Calculated properties

According to Boltzmann equation in PET-MAD, on a structure that the potential relaxed and DFT didn't, TiGeO4 (space group Cmmm) (temperature: 300, grain: 20) has an average lattice thermal conductivity at 300 K for a grain size of 20 nm (BTE, machine-learning potential) of 8.66 W m⁻¹ K⁻¹.